{"formula": "Pb4Cu4TeSSe4", "sg": "P-1", "case": "+2.4% biaxial strain in the (100) plane, other dimensions held", "xc": "r²SCAN", "energy relative to the unstrained cell [meV/atom]": 7.346, "mean in-plane stress, positive in tension [GPa]": 2.064}
{"formula": "rhombohedral Mg₂Cd₃Se₃Te₂", "sg": "R3m", "case": "-3% biaxial strain in the (10-10) plane", "xc": "PBEsol", "volume [Å³ per atom]": 29.0}
{"formula": "cubic RhNiZnGa", "sg": "F-43m", "case": "+2.4% biaxial strain in the (110) plane", "xc": "r²SCAN", "volume [Å³ per atom]": 12.9}
{"formula": "cubic Co₃AgAl₄", "sg": "Im-3m", "xc": "MS-B86bl", "remark": "doubtful", "formation energy [eV per atom]": -0.41}